* cubic antiperovskite Ca3GeO (Pm-3m), at 4 GPa: BLYP (remark: doubtful) lowest optical phonon at the zone centre (negative if imaginary) 98.24 cm⁻¹
* YZrTaO6 (P42nm): PBEsol formation energy -3.32 eV per atom
* Ga2 O1 Ti6 (P3̄m1, trigonal): HISS theoretical band gap 0.00 eV
* Ti2Mo2GeSi (P4mm), on the lattice of Ti2V2GeSi: PBEsol resistivity times mean free path, ρλ (along c) 18.79 10⁻¹⁶ Ω m²